Simulation summary

crystal  space group  case  method  remark  result  measured
orthorhombic La2SnSi3Sb2  Fmmm, No. 69  -  PBEsol  -  cell volume per atom 23.0 Å3/atom  -
B2 CoAl  Pm-3m, No. 221  +3% (111) biaxial strain, out-of-plane dimension fixed  LDA  without LO-TO splitting  top zone-centre optical mode 345 cm^-1  -
AgMn2GaSe4  I-42m  on the lattice of AgCd2GaSe4  r2SCAN  -  largest on-site spin moment 4.540 μB  -
Ni2AuSn2  P3m1  at 6 GPa  HSE06  -  electronic DOS in a window of about ±0.2 eV centered on the Fermi energy 0.283 states/eV per atom  -
tetragonal Ru2Rh4In5Ga  I4mm, No. 107  -  r²SCAN+rVV10  -  cell volume per atom 15.8 Å3/atom  -
cubic IrCoZnGa  F-43m, No. 216  -  PBEsol  -  K0 218 GPa  -
tetragonal TaIr  P4/mmm, No. 123  +1.5% uniaxial deformation along [100]  LDA  -  minimum optical phonon frequency ω_min at the Γ point (imaginary modes negative) 127.0 cm^-1  -
CaCdPH  R-3m  -  r2SCAN  -  hole effective mass (harmonic mean over directions) 0.289 m0  -
orthorhombic YScGe2  Amm2, No. 38  -  r2SCAN  -  electronic DOS in a window of about ±0.2 eV centered on the Fermi energy 0.475 states/eV per atom; mean Fermi speed 4.764 10⁵ m/s; isotropically averaged Drude plasma energy 3.825 eV; ρ0λ averaged over transport directions 17.34 10⁻¹⁶ Ω m²  -
ottemannite Sn2S3  -  -1.5% (001) biaxial strain, out-of-plane dimension fixed  DD-RSH-CAM+SOC  -  calculated E_gap 1.19 eV  unstrained Sn2S3 (Pnma): band gap 1.09 eV
trigonal ordered GaAs0.5Sb0.5  P3m1, No. 156  -  PBEsol  -  E_f -0.17 eV/atom  -
trigonal Ag2GaAl2  P-3m1, No. 164  -  SevenNet-l3i5 (machine-learned potential)  -  elastic constant C11 93.47 GPa; elastic constant C12 77.52 GPa; elastic constant C13 62.57 GPa; elastic constant C33 71.05 GPa; elastic constant C44 12.46 GPa  -